When F7Mn2Rb2Tl in I4/mmm is calculated with r²SCAN+U, the Vzz(Rb) is -1.70 ×10²¹ V/m², the (Vxx − Vyy)/Vzz at the Rb site is 0.00, the Rb quadrupolar coupling magnitude is 5.48 MHz, the max. NQR freq. (Rb) is 2.74 MHz, the Vzz(Tl) is 0.67 ×10²¹ V/m² and the (Vxx − Vyy)/Vzz at the Tl site is 0.00.